Relaxed structures from a DFT study of C on Te's site in BiSbTe3 (P2/m)

They can include metastable forms and reference structures, such as a clean host or a free molecule. Learned potentials proposed many of the starting structures, and made any amorphous part.

A periodic cell (Bi10CSb10Te29, charge -2), relaxed in r2SCAN+rVV10 with forces of up to 0.14 eV/Å left:
50
Lattice="-7.5259 8.6777 0.0044 5.0161 4.3389 10.3884 2.5098 8.6777 -10.3928" pbc="T T T"
Bi -2.462 13.075 -8.348
Sb 1.702 10.89 -8.155
Te 0.166 8.646 -6.67
Te 0.142 13.066 -6.652
Te -3.815 15.236 -6.627
Te -1.211 6.493 -3.766
Te -1.192 10.832 -3.775
Te -1.22 15.196 -3.771
Te 2.478 8.744 -3.736
Te -5.111 13.006 -3.696
Te 2.454 12.981 -3.742
Sb 1.226 6.493 -1.989
Bi -2.511 8.666 -2.017
Sb -6.311 10.842 -2.008
Sb 1.275 10.813 -2.032
Bi -2.483 13.019 -2.026
Bi 5.031 12.996 -2.029
Sb 1.314 15.169 -1.974
Bi -2.506 17.279 -1.981
Te -0.013 4.413 -0.086
Te -3.79 6.56 -0.004
Te 0.023 8.67 -0.029
Te 3.76 10.826 0.022
Te -3.72 10.855 -0.038
Te 0.031 13.017 0.011
Te -3.761 15.134 -0.004
Te 3.754 15.205 -0.022
Te 0.039 17.326 0.006
Te -0.024 21.623 -0.049
Sb -1.291 6.588 2.047
Bi 2.498 8.622 2.022
Sb 6.304 10.848 2.02
Sb -1.237 10.873 2.005
Bi 2.576 13.052 2.033
Sb -1.26 15.138 1.969
Bi 2.246 4.003 2.191
Bi -5.278 9.061 2.191
C 1.157 2.197 3
Te 5.098 8.62 3.685
Te -2.465 8.747 3.703
Te 1.253 10.84 3.733
Te -2.436 12.951 3.681
Te 1.237 15.201 3.739
Te 1.17 6.456 3.755
Te 3.787 6.507 6.636
Te -3.739 10.828 6.645
Te -0.095 8.656 6.668
Te -0.081 13.025 6.685
Bi 2.455 8.721 8.407
Sb -1.283 10.839 8.396

A periodic cell (Bi10CSb10Te29), relaxed in r2SCAN+rVV10:
50
Lattice="-7.5259 8.6777 0.0044 5.0161 4.3389 10.3884 2.5098 8.6777 -10.3928" pbc="T T T"
Bi -2.412 13.015 -8.411
Sb 1.626 10.678 -7.606
Te -0.078 8.531 -6.644
Te 0.085 13.017 -6.57
Te -3.817 15.019 -6.634
C 3.243 10.191 -6.281
Te 2.736 9.213 -4.436
Te -1.221 10.872 -3.793
Te 2.499 13.148 -3.772
Te -1.192 15.176 -3.786
Te -1.237 6.468 -3.741
Te -5.148 12.95 -3.688
Bi -2.425 17.481 -2.366
Sb 1.358 10.946 -2.307
Sb 1.129 6.308 -1.976
Bi -2.452 8.706 -1.989
Sb -6.318 10.763 -2.04
Bi -2.528 12.976 -1.975
Bi 5.092 13.053 -1.986
Sb 1.289 15.212 -1.975
Te 0.043 4.438 -0.113
Te 3.777 10.809 -0.051
Te 0.035 12.941 -0.117
Te -3.776 6.578 0.022
Te -7.489 8.649 0.011
Te -0.008 8.653 0.035
Te -3.769 10.817 -0.007
Te 3.81 15.171 -0.023
Te -0.052 17.357 -0.048
Te 3.726 6.417 0.09
Sb -1.299 10.793 1.918
Sb 6.249 10.81 1.935
Bi 2.478 12.988 1.926
Bi 2.582 4.444 1.979
Sb -1.269 6.588 2.001
Bi 2.496 8.742 2.035
Sb -1.169 15.181 1.992
Bi -5.464 8.986 2.65
Te 1.236 6.537 3.735
Te 5.125 8.615 3.669
Te -2.473 8.705 3.701
Te 1.192 10.86 3.733
Te -2.401 13.009 3.662
Te 1.252 15.171 3.714
Te 3.792 6.523 6.621
Te -3.588 10.971 6.568
Te -0.093 8.69 6.686
Te -0.051 13.019 6.695
Bi 2.387 8.706 8.392
Sb -1.225 10.913 8.496

A periodic cell (Bi10CSb10Te29, charge -1, atomic moments summing to 0.6 μB), relaxed in r2SCAN+rVV10:
50
Lattice="-7.5259 8.6777 0.0044 5.0161 4.3389 10.3884 2.5098 8.6777 -10.3928" pbc="T T T"
Bi -2.466 13.069 -8.343
Sb 1.677 10.893 -8.136
Te 0.185 8.661 -6.665
Te 0.148 13.052 -6.634
Te -3.812 15.226 -6.617
Te -1.206 6.513 -3.78
Te 2.486 8.747 -3.75
Te -1.192 10.835 -3.782
Te 2.473 12.97 -3.754
Te -1.212 15.181 -3.781
Te -5.105 13.015 -3.704
Sb 1.233 6.494 -1.994
Bi -2.513 8.667 -2.02
Sb 1.272 10.798 -2.048
Sb -6.31 10.853 -2.02
Bi -2.484 13.017 -2.026
Bi 5.046 13.002 -2.044
Sb 1.323 15.149 -1.999
Bi -2.496 17.281 -1.991
Te -0.005 4.411 -0.084
Te -0.004 21.613 -0.058
Te -3.786 6.556 0.002
Te 0.016 8.674 -0.023
Te 3.764 10.825 0.016
Te -3.736 10.858 -0.033
Te 0.029 13.015 0.023
Te -3.761 15.136 -0.002
Te 3.76 15.197 -0.039
Te 0.037 17.314 0.015
Bi 2.497 8.632 2.027
Sb 6.307 10.845 2.006
Sb -1.249 10.876 2.012
Bi 2.568 13.059 2.034
Sb -1.265 15.143 1.977
Sb -1.292 6.593 2.056
Bi 2.245 4.025 2.193
Bi -5.288 9.055 2.2
C 1.139 2.2 3.036
Te 5.096 8.639 3.693
Te -2.481 8.739 3.711
Te 1.237 10.84 3.747
Te -2.47 12.942 3.692
Te 1.171 6.459 3.783
Te 1.232 15.196 3.752
Te 3.79 6.521 6.612
Te -3.726 10.823 6.641
Te -0.087 8.651 6.659
Te -0.089 13.025 6.681
Bi 2.462 8.719 8.387
Sb -1.279 10.84 8.394

A periodic cell (Bi10CSb10Te29, charge -2), relaxed in r2SCAN+rVV10:
50
Lattice="-7.5259 8.6777 0.0044 5.0161 4.3389 10.3884 2.5098 8.6777 -10.3928" pbc="T T T"
Sb 1.255 10.87 -8.419
Bi -2.534 13.104 -8.338
Te -3.676 15.419 -6.833
Te 0.103 8.708 -6.673
Te 0.068 13.004 -6.696
Te -1.214 6.521 -3.759
Te 2.396 8.684 -3.7
Te 2.359 12.954 -3.688
Te -1.327 10.882 -3.613
Te -5.017 13.019 -3.599
Te -1.344 14.959 -3.555
Bi 5.053 13.063 -2.116
Sb 1.18 6.463 -2.044
Sb 1.205 10.815 -1.959
Sb 1.115 15.075 -1.986
Bi -2.514 17.253 -2.035
Bi -2.742 8.874 -1.778
Sb -5.912 10.726 -1.762
Bi -2.839 12.497 -1.467
C -4.023 10.538 -0.587
Te 0.018 4.306 -0.013
Te -3.774 6.431 -0.038
Te 3.762 6.537 0.047
Te 3.733 10.843 0.015
Te 7.494 12.987 -0.042
Te 3.778 15.172 0.003
Te -0.025 17.34 0.024
Te -0.048 8.687 0.059
Te 0.006 13.004 0.054
Bi -4.725 9.169 1.336
Sb -1.24 6.512 1.939
Bi 2.568 8.715 1.989
Sb 6.402 10.91 2.023
Bi 2.551 13.081 1.98
Sb -1.237 15.225 2.031
Bi 2.456 4.392 2.093
Sb -1.115 10.864 2.174
Te 1.288 2.116 3.635
Te -2.481 8.678 3.587
Te 1.191 6.469 3.75
Te 5.132 8.685 3.717
Te 1.263 10.85 3.811
Te -2.443 13.013 3.764
Te 1.21 15.212 3.774
Te 3.787 6.457 6.568
Te -3.744 10.776 6.608
Te -0.134 8.602 6.672
Te -0.093 12.942 6.651
Bi 2.572 8.634 8.209
Sb -1.288 10.778 8.305

A periodic cell (Bi10CSb10Te29), relaxed in r2SCAN+rVV10 with forces of up to 0.15 eV/Å left:
50
Lattice="-7.5259 8.6777 0.0044 5.0161 4.3389 10.3884 2.5098 8.6777 -10.3928" pbc="T T T"
Sb 1.412 10.843 -8.457
Bi -2.491 13.012 -8.361
Te 0.185 8.69 -6.778
Te 0.187 13.003 -6.742
Te -3.848 15.085 -6.633
Te -1.125 10.863 -3.866
Te -1.157 6.579 -3.779
Te -5.105 13.05 -3.806
Te 2.477 8.716 -3.736
Te 2.497 13.008 -3.742
Te -1.254 15.044 -3.7
Sb -6.292 10.876 -2.25
Bi -2.385 8.699 -2.138
Bi 5.021 12.95 -2.052
Bi -2.519 12.954 -2.085
Bi -2.473 17.38 -2.055
Sb 1.283 10.822 -2.015
Sb 1.235 6.603 -1.931
Sb 1.273 15.065 -1.884
Te -3.661 6.498 -0.089
Te 0.043 8.72 -0.099
Te 3.796 10.845 -0.084
Te 0.04 12.997 -0.057
Te 3.85 15.181 -0.067
Te 0.054 4.375 -0.036
Te -7.482 8.673 -0.018
Te -3.686 15.194 -0.049
Te 0.073 17.339 -0.042
Bi -5.01 8.482 1.773
Bi 2.511 4.493 1.875
C -4.574 10.814 1.942
Sb -1.198 15.198 1.944
Sb 6.346 10.858 1.959
Sb -1.152 6.549 2.053
Bi 2.438 8.79 2.14
Bi 2.482 12.968 2.055
Sb -2.435 10.796 2.188
Te 5.116 8.652 3.633
Te 1.502 2.215 3.666
Te 1.255 15.166 3.721
Te -2.552 8.435 3.845
Te 1.228 10.923 3.753
Te -2.476 13.198 3.797
Te 1.192 6.672 3.853
Te 3.825 6.529 6.531
Te -3.651 10.819 6.591
Te -0.034 13.022 6.592
Te -0.025 8.712 6.663
Bi 2.498 8.646 8.317
Sb -1.163 10.816 8.312

A periodic cell (Bi10CSb10Te29, charge -1, atomic moments summing to 0.5 μB), relaxed in r2SCAN+rVV10:
50
Lattice="-7.5259 8.6777 0.0044 5.0161 4.3389 10.3884 2.5098 8.6777 -10.3928" pbc="T T T"
Sb 1.396 10.849 -8.459
Bi -2.481 13.01 -8.383
Te 0.179 8.701 -6.776
Te 0.178 13.013 -6.74
Te -3.837 15.076 -6.639
Te -1.147 10.884 -3.86
Te -5.065 13.034 -3.78
Te -1.175 6.613 -3.729
Te 2.481 8.72 -3.722
Te 2.493 13.01 -3.735
Te -1.225 15.034 -3.658
Sb -6.134 10.9 -2.163
Bi -2.462 8.835 -2.112
Bi 5.031 12.96 -2.059
Bi -2.447 17.323 -2.097
Sb 1.288 10.829 -1.998
Bi -2.655 12.752 -1.985
Sb 1.204 6.617 -1.928
Sb 1.213 15.061 -1.911
Te -3.662 6.513 -0.095
Te 0.036 8.715 -0.104
Te 3.796 10.833 -0.078
Te 0.038 12.998 -0.068
Te -3.669 15.176 -0.066
Te 3.873 15.197 -0.056
Te 0.052 4.375 -0.049
Te -7.489 8.679 -0.014
Te 0.076 17.358 -0.048
Bi 2.489 4.47 1.827
Bi -5.019 8.489 1.762
C -4.59 10.816 1.893
Sb 6.342 10.861 1.978
Bi 2.477 12.958 2.013
Sb -1.204 15.192 1.951
Sb -1.146 6.565 2.088
Bi 2.433 8.778 2.112
Sb -2.439 10.798 2.114
Te 5.107 8.641 3.631
Te 1.517 2.218 3.668
Te 1.211 10.914 3.726
Te 1.268 15.166 3.705
Te -2.553 8.463 3.839
Te -2.476 13.175 3.757
Te 1.193 6.674 3.86
Te 3.878 6.502 6.605
Te -3.642 10.835 6.593
Te -0.012 13.045 6.589
Te -0.013 8.722 6.655
Bi 2.517 8.652 8.288
Sb -1.152 10.814 8.32

A periodic cell (Bi10CSb10Te29, charge -2), relaxed in r2SCAN+rVV10:
50
Lattice="-7.5259 8.6777 0.0044 5.0161 4.3389 10.3884 2.5098 8.6777 -10.3928" pbc="T T T"
Sb 1.521 10.704 -8.606
Bi -2.488 13.039 -8.351
Te 0.22 8.554 -6.924
Te -3.921 15.234 -6.829
Te 0.049 13.041 -6.699
Te 3.731 10.893 -6.575
Te -1.189 6.471 -3.796
Te -1.233 10.783 -3.832
Te -1.204 15.166 -3.768
Te 2.408 8.647 -3.711
Te 2.374 12.977 -3.731
Te -5.17 12.914 -3.615
Bi 4.863 12.959 -2.16
Sb 1.291 6.412 -2.085
Bi -2.579 12.98 -2.136
Bi -2.475 8.636 -2.049
Bi -2.512 17.306 -2.039
Sb 1.201 10.779 -1.926
Sb 1.174 15.155 -1.891
Sb -6.646 10.285 -1.193
Te 3.701 10.818 -0.059
Te 0.017 12.996 -0.052
Te 0.016 4.375 0.029
Te -3.82 6.526 -0.004
Te -0.028 8.679 -0.008
Te -3.727 10.873 0.026
Te 3.811 15.149 -0.04
Te -3.765 15.15 -0.011
Te -0.022 17.235 -0.038
C 0.176 0.477 0.601
Sb 6.741 11.602 1.284
Bi -5.197 8.822 1.899
Sb -1.258 10.786 2.007
Bi 2.493 13.013 1.989
Sb -1.262 15.263 2.043
Bi 2.553 4.387 2.109
Sb -1.314 6.471 2.063
Bi 2.562 8.707 2.051
Te 5.167 8.759 3.539
Te -2.461 8.702 3.654
Te -2.401 13.013 3.737
Te 1.186 6.545 3.781
Te 1.237 10.872 3.773
Te 1.216 15.181 3.771
Te -3.748 10.793 6.564
Te -0.1 8.705 6.703
Te 3.834 6.45 6.774
Te -0.188 13.014 6.848
Sb -1.264 10.747 8.285
Bi 2.54 8.646 8.383

A periodic cell (Bi10CSb10Te29), relaxed in r2SCAN+rVV10 with forces of up to 0.11 eV/Å left:
50
Lattice="-7.5259 8.6777 0.0044 5.0161 4.3389 10.3884 2.5098 8.6777 -10.3928" pbc="T T T"
Bi -2.487 12.929 -8.417
Sb 1.226 10.79 -8.258
Te 0.108 12.88 -6.677
Te -0.001 8.64 -6.558
Te 3.712 10.851 -6.526
Te -3.778 15.135 -6.544
Te -1.318 6.512 -3.718
Te -1.28 10.838 -3.708
Te -5.1 13.183 -3.668
Te -1.211 15.148 -3.725
Te 2.386 8.72 -3.65
Te 2.538 12.971 -3.595
Sb 1.317 15.095 -2.071
Sb 1.222 6.507 -1.983
Bi -2.594 8.686 -2
Sb 1.311 10.898 -2.008
Bi -2.556 13.007 -2.034
Bi -2.506 17.352 -2.015
Sb -6.33 10.906 -1.714
Te -3.835 6.502 0.025
Te 3.692 6.525 0.028
Te -3.866 10.843 0.021
Te 3.784 10.902 -0.019
Te -0.094 4.318 0.057
Te -0.104 8.695 0.093
Te -0.071 13.001 0.119
Te 3.767 15.127 0.053
Te -0.055 17.371 0.062
Bi 2.503 8.792 1.917
Sb -1.202 6.543 1.994
Sb -1.247 10.924 2.018
Bi 2.48 13.032 2.04
Sb -1.248 15.172 1.985
Bi 2.404 4.37 2.067
Sb 6.336 10.907 2.104
Bi -5.019 8.659 2.164
Te 5.136 8.828 3.645
Te 1.161 6.556 3.737
Te -2.508 13.062 3.707
Te -2.49 8.617 3.757
Te 1.113 10.869 3.797
Te 1.153 15.166 3.787
Te 3.847 6.687 6.477
Te -3.688 10.681 6.507
Te -0.114 8.495 6.649
Te -0.367 13.016 6.81
Bi 3.417 4.356 8.219
Bi 2.419 8.605 8.3
Sb -1.3 10.844 8.614
C -1.767 13.046 8.623

A periodic cell (Bi10CSb10Te29, charge -1, atomic moments summing to 0.5 μB), relaxed in r2SCAN+rVV10:
50
Lattice="-7.5259 8.6777 0.0044 5.0161 4.3389 10.3884 2.5098 8.6777 -10.3928" pbc="T T T"
Bi -2.473 12.93 -8.404
Sb 1.265 10.709 -8.263
Te 0.105 12.882 -6.717
Te 0.032 8.63 -6.585
Te -3.798 15.158 -6.57
Te 3.695 10.819 -6.535
Te -1.302 6.501 -3.726
Te -1.277 10.833 -3.711
Te -5.086 13.202 -3.675
Te -1.187 15.174 -3.72
Te 2.394 8.716 -3.629
Te 2.544 12.973 -3.573
Sb 1.327 15.107 -2.052
Sb 1.225 6.498 -1.971
Bi -2.576 8.683 -1.995
Sb 1.311 10.91 -1.971
Bi -2.549 13.01 -2.044
Bi -2.496 17.353 -2.01
Sb -6.307 10.888 -1.713
Te -0.085 4.297 0.048
Te -3.836 6.495 0.031
Te 3.698 6.513 0.038
Te -3.849 10.836 0.016
Te 3.778 10.892 0
Te -0.105 8.689 0.077
Te -0.053 13.01 0.097
Te 3.768 15.137 0.064
Te -0.057 17.382 0.087
Sb -1.234 6.551 2.01
Bi 2.534 8.777 1.955
Sb -1.257 10.918 2.015
Sb 6.449 11.076 2.006
Bi 2.469 13.029 2.025
Sb -1.278 15.229 2.034
Bi 2.393 4.365 2.065
Bi -5.18 8.631 2.08
Te 5.098 8.773 3.617
Te 1.128 6.546 3.744
Te -2.545 8.645 3.669
Te -2.52 13.035 3.706
Te 1.117 10.867 3.793
Te 1.155 15.174 3.781
Te 3.85 6.648 6.478
Te -3.695 10.696 6.545
Te -0.121 8.508 6.643
Te -0.366 13.008 6.807
Bi 3.416 4.352 8.302
Bi 2.417 8.59 8.273
Sb -1.293 10.869 8.675
C -1.743 13.042 8.668

A periodic cell (Bi10CSb10Te29), relaxed in r2SCAN+rVV10 with forces of up to 0.14 eV/Å left:
50
Lattice="-7.5259 8.6777 0.0044 5.0161 4.3389 10.3884 2.5098 8.6777 -10.3928" pbc="T T T"
C 2.838 9.339 -8.615
Sb 1.228 10.898 -8.582
Bi -2.52 12.999 -8.376
Sb 1.78 7.453 -8.277
Te 3.528 10.576 -6.793
Te -0.057 8.786 -6.556
Te -0.053 13.196 -6.637
Te -3.661 15.175 -6.572
Te -1.205 6.447 -3.816
Te -1.21 10.847 -3.81
Te 2.487 12.922 -3.775
Te 2.386 8.568 -3.688
Te -5.197 12.861 -3.659
Te -1.21 15.182 -3.712
Bi 4.948 12.945 -2.208
Bi -2.431 8.651 -2.113
Bi -2.464 12.969 -2.08
Sb 1.203 6.506 -1.966
Sb -6.318 10.781 -2.044
Bi -2.541 17.309 -2.016
Sb 1.305 10.81 -1.915
Sb 1.142 15.215 -1.849
Te -3.797 6.448 -0.09
Te -0.008 8.647 -0.084
Te -3.784 10.824 -0.059
Te 0.018 12.979 -0.107
Te 3.743 15.138 -0.062
Te -0.034 4.27 -0.019
Te 3.702 6.433 0.011
Te 3.753 10.816 -0.047
Te -0.053 17.269 -0.048
Bi -4.916 8.627 1.753
Bi 2.473 4.283 1.979
Bi 2.583 8.672 2.009
Bi 2.505 12.987 2.014
Sb -1.283 15.249 2.012
Sb -1.256 6.515 2.09
Sb -1.228 10.831 2.07
Te 5.139 8.683 3.566
Te 1.196 6.463 3.741
Te -2.329 8.699 3.7
Te 1.239 10.833 3.741
Te -2.487 12.933 3.678
Te 1.176 15.151 3.718
Te 3.763 6.488 6.52
Te -3.801 10.747 6.531
Te -0.091 12.992 6.612
Te -0.149 8.773 6.717
Bi 2.53 8.615 8.281
Sb -1.293 10.868 8.28

A periodic cell (Bi10CSb10Te29, charge -2), relaxed in r2SCAN+rVV10:
50
Lattice="-7.5259 8.6777 0.0044 5.0161 4.3389 10.3884 2.5098 8.6777 -10.3928" pbc="T T T"
Sb 1.636 10.316 -9.104
Bi -2.427 13.002 -8.301
Te 0.178 8.612 -6.857
Te 3.606 10.788 -6.838
Te 0.12 12.948 -6.753
Te -3.803 15.226 -6.716
Te -1.219 6.484 -3.817
Te -1.23 10.79 -3.82
Te 2.404 12.97 -3.795
Te -1.189 15.23 -3.836
Te 2.439 8.699 -3.695
Te -5.087 13.031 -3.699
Bi 4.859 12.998 -2.151
Sb 1.261 6.399 -2.065
Bi -2.526 8.625 -2.058
Bi -2.505 13.044 -2.145
Sb 1.272 15.246 -2.097
Sb 1.216 10.724 -1.989
Bi -2.428 17.347 -2.016
Sb -6.401 10.702 -1.586
C -7.064 9.142 -0.085
Te 3.709 15.183 -0.084
Te -0.031 4.389 -0.024
Te -3.706 6.484 0.047
Te 0.007 8.681 -0.02
Te 3.739 10.819 -0.035
Te -3.668 10.907 -0.023
Te -0.014 12.99 0.008
Te -3.764 15.168 -0.029
Te 0.016 17.215 -0.012
Bi -5.143 8.753 1.738
Sb -1.188 15.146 1.869
Bi 2.466 4.373 2.02
Bi 2.424 8.658 1.995
Sb 6.27 10.723 2.042
Sb -1.259 10.864 1.986
Bi 2.5 13 1.992
Sb -1.351 6.504 2.137
Te -2.564 8.714 3.644
Te 5.137 8.658 3.634
Te -2.45 12.983 3.673
Te 1.244 6.514 3.816
Te 1.216 10.852 3.773
Te 1.209 15.151 3.765
Te 3.832 6.478 6.678
Te -0.182 8.735 6.72
Te -3.61 10.905 6.789
Te -0.241 12.931 6.936
Bi 2.384 8.637 8.225
Sb -1.658 11.611 9.197

A periodic cell (Bi10CSb10Te29, charge -2), relaxed in r2SCAN+rVV10:
50
Lattice="-7.5259 8.6777 0.0044 5.0161 4.3389 10.3884 2.5098 8.6777 -10.3928" pbc="T T T"
C 2.071 8.65 -9.785
Sb 1.332 10.451 -8.652
Bi -2.457 13.089 -8.261
Te 3.702 10.729 -6.764
Te 0.082 13.072 -6.664
Te -3.821 15.334 -6.733
Te 0.012 8.69 -6.648
Te -1.191 6.489 -3.76
Te -1.194 10.883 -3.778
Te -1.219 15.221 -3.755
Te 2.44 8.689 -3.67
Te -5.12 13.044 -3.704
Te 2.657 13.011 -3.53
Sb -6.227 10.927 -2.128
Bi -2.455 8.686 -2.046
Sb 1.314 10.892 -1.995
Bi -2.467 13.022 -2.041
Sb 1.289 15.059 -1.983
Bi -2.453 17.34 -1.981
Sb 1.211 6.555 -1.906
Bi 5.554 13.011 -1.376
Te 0 4.278 -0.057
Te -3.747 6.472 -0.051
Te 0.017 13.033 -0.065
Te 3.745 6.506 0.009
Te 0.003 8.679 -0.041
Te -3.756 10.874 -0.038
Te 3.704 15.217 0.02
Te -0.001 17.43 0.017
Te 3.702 10.83 0.05
Bi -5.653 8.67 1.445
Sb 6.351 11.199 1.755
Bi 2.42 4.313 2.026
Sb -1.354 10.798 2.023
Sb -1.273 15.284 2.026
Sb -1.364 6.515 2.06
Bi 2.518 8.658 2.103
Bi 2.451 13.022 2.077
Te -2.661 8.702 3.523
Te 5.046 8.584 3.726
Te -2.47 12.975 3.675
Te 1.123 6.465 3.771
Te 1.165 10.832 3.764
Te 1.177 15.228 3.782
Te -0.093 8.677 6.637
Te -0.037 13.019 6.615
Te 3.814 6.394 6.74
Te -3.715 10.929 6.757
Sb -1.199 10.754 8.258
Bi 2.531 8.654 8.352

A periodic cell (Bi20CSb20Te59, charge -2), relaxed in r2SCAN+rVV10:
100
Lattice="10.0357 4.3389 -10.3972 -2.5098 13.0166 10.3928 12.5419 4.3389 10.384" pbc="T T T"
C 10.173 4.816 -9.822
Te 7.707 4.271 -6.903
Te 11.261 6.556 -6.586
Te 6.349 6.507 -3.805
Te 13.859 6.511 -3.792
Te 9.956 4.321 -3.717
Te 9.965 8.667 -3.714
Bi 4.952 4.359 -2.145
Bi 12.54 8.682 -2.072
Sb 8.756 6.517 -1.998
Sb 16.303 6.468 -1.968
Sb 8.73 10.847 -1.938
Te 7.506 12.942 -0.062
Te 3.799 2.226 0.024
Te 7.517 4.349 -0.022
Te 3.768 6.515 0
Te 11.289 6.521 -0.02
Te 7.532 8.655 -0.049
Te 15.054 8.697 -0.024
Te 11.293 10.854 -0.022
Sb 6.69 15.958 1.291
Sb 21.584 10.704 1.79
Bi 9.848 17.491 1.879
Bi 9.995 4.343 1.996
Sb 6.288 6.524 1.99
Sb 13.81 6.488 1.994
Bi 2.481 8.692 2.015
Bi 10.017 8.7 2.014
Bi 17.575 8.668 1.985
Sb 6.237 10.938 2.039
Sb 13.818 10.857 1.991
Bi 9.975 13.058 1.969
Sb 13.764 15.24 1.989
Bi 2.519 4.382 2.081
Bi 17.607 13.012 2.065
Te 8.596 15.27 3.544
Te 5.141 13.101 3.577
Te 12.543 17.371 3.63
Te 5.113 4.364 3.711
Te 8.73 6.537 3.746
Te 16.253 6.514 3.747
Te 5.071 8.679 3.678
Te 12.605 8.682 3.678
Te 16.261 10.84 3.74
Te 8.697 10.891 3.737
Te 12.573 13.038 3.654
Te 20.138 13.033 3.688
Te 16.219 15.201 3.729
Te 1.173 6.543 3.789
Te 3.837 6.536 6.647
Te 11.361 10.827 6.593
Te 3.822 10.865 6.624
Te 3.804 15.196 6.591
Te 11.331 15.174 6.603
Te 18.876 15.181 6.614
Te 7.479 4.334 6.695
Te 14.922 8.59 6.738
Te -0.086 8.685 6.702
Te 7.468 8.691 6.699
Te 7.459 13.037 6.673
Te 14.978 13.017 6.662
Te 14.952 17.345 6.677
Te 11.421 6.453 6.785
Bi 9.96 4.32 8.29
Bi 10.06 8.66 8.338
Sb -1.276 10.764 8.271
Sb 13.838 10.766 8.263
Bi 2.478 13.03 8.329
Bi 10.048 13.012 8.342
Bi 17.568 13.014 8.326
Bi 17.537 17.337 8.308
Bi 10.053 17.369 8.333
Sb 6.261 6.537 8.45
Bi 2.558 8.717 8.395
Sb 6.266 10.874 8.369
Sb 13.749 15.149 8.402
Sb 6.245 15.229 8.369
Sb 13.434 5.95 9.215
Te 12.531 17.363 10.349
Te 16.248 19.51 10.325
Te 8.811 6.5 10.366
Te 5.026 8.689 10.358
Te 12.562 8.717 10.416
Te 1.211 10.887 10.364
Te 8.775 10.855 10.387
Te 5 13.029 10.388
Te 12.529 13.035 10.379
Te 8.768 15.193 10.357
Te 16.286 15.182 10.353
Sb 11.316 15.159 12.348
Bi 7.502 13.023 12.393
Sb 3.754 15.159 12.392
Sb 11.251 10.791 12.45
Bi 15.12 17.366 12.457
Te 10.086 13.066 14.071
Te 6.218 15.199 14.138
Te 13.72 15.21 14.131
Te 10.096 17.381 14.051
Te 8.808 15.171 16.944
Te 12.378 17.36 17.208

A periodic cell (Bi20CSb20Te59, charge -2), relaxed in r2SCAN+rVV10 with forces of up to 0.12 eV/Å left:
100
Lattice="10.0357 4.3389 -10.3972 -2.5098 13.0166 10.3928 12.5419 4.3389 10.384" pbc="T T T"
Te 7.651 4.311 -6.816
Te 11.098 6.447 -6.815
Te 6.345 6.554 -3.773
Te 9.957 4.37 -3.677
Te 13.841 6.524 -3.745
Te 9.968 8.673 -3.707
Bi 4.99 4.391 -2.089
Sb 8.783 10.962 -2.071
Sb 8.763 6.521 -2.003
Sb 16.273 6.483 -1.971
Bi 12.523 8.696 -2.033
C 0.429 0.412 -0.089
Te 3.836 2.239 0.041
Te 7.507 4.354 0.013
Te 3.751 6.524 0.004
Te 11.276 6.518 0.011
Te 15.021 8.704 0.023
Te 11.275 10.854 0.009
Te 7.507 12.947 0.033
Te 11.312 15.184 0.018
Te 7.503 8.658 0.053
Sb 21.686 10.261 1.277
Bi 9.848 17.418 1.72
Sb 6.292 10.82 1.929
Bi 9.984 4.341 2.034
Sb 6.278 6.543 1.975
Sb 13.776 6.497 2.028
Bi 2.469 8.659 2.049
Bi 10.015 8.68 2.04
Bi 17.541 8.687 2.03
Sb 13.812 10.867 1.981
Bi 10.005 13.013 2.035
Sb 13.732 15.248 2.025
Bi 2.463 4.349 2.09
Bi 17.559 13.044 2.092
Sb 6.221 15.062 2.115
Te 20.138 12.932 3.639
Te 12.45 17.37 3.613
Te 5.051 4.337 3.732
Te 5.051 8.663 3.697
Te 12.605 8.69 3.697
Te 5.053 12.983 3.707
Te 12.586 13.039 3.699
Te 8.694 15.223 3.698
Te 1.16 6.484 3.829
Te 8.697 6.514 3.766
Te 16.212 6.508 3.768
Te 8.691 10.84 3.753
Te 16.239 10.858 3.769
Te 16.217 15.218 3.785
Te 3.796 10.877 6.648
Te 11.347 10.855 6.64
Te 3.81 15.217 6.637
Te 18.863 15.246 6.619
Te 7.429 4.382 6.739
Te 3.803 6.529 6.653
Te 7.415 8.714 6.736
Te 7.447 13.048 6.738
Te 14.983 13.058 6.712
Te 11.343 15.197 6.669
Te 14.961 17.387 6.726
Te 11.374 6.506 6.751
Te 14.959 8.668 6.752
Te -0.164 8.787 6.814
Bi 9.911 4.392 8.342
Bi 2.424 8.683 8.311
Bi 10.006 8.686 8.361
Sb 13.803 10.775 8.355
Bi 2.492 13.031 8.377
Bi 10.035 13.012 8.395
Bi 17.559 13.05 8.356
Sb 6.226 15.208 8.429
Bi 10.023 17.365 8.369
Bi 17.558 17.392 8.359
Sb 6.209 6.575 8.502
Sb 6.233 10.868 8.455
Sb 13.746 15.14 8.453
Sb 13.68 6.334 8.833
Sb -1.632 11.564 9.113
Te 8.703 6.55 10.385
Te 4.98 8.712 10.396
Te 12.501 8.729 10.418
Te 8.747 10.871 10.411
Te 12.521 13.035 10.397
Te 4.999 13.051 10.416
Te 8.755 15.196 10.391
Te 16.283 15.182 10.413
Te 12.513 17.362 10.408
Te 16.253 19.522 10.409
Sb 11.281 15.135 12.385
Bi 14.977 17.354 12.416
Sb 11.226 10.751 12.547
Bi 7.487 13.017 12.453
Sb 3.749 15.197 12.477
Te 10.063 13.041 14.127
Te 10.072 17.355 14.08
Te 6.226 15.195 14.201
Te 13.695 15.18 14.156
Te 8.879 15.293 17.202
Te 12.347 17.35 17.316
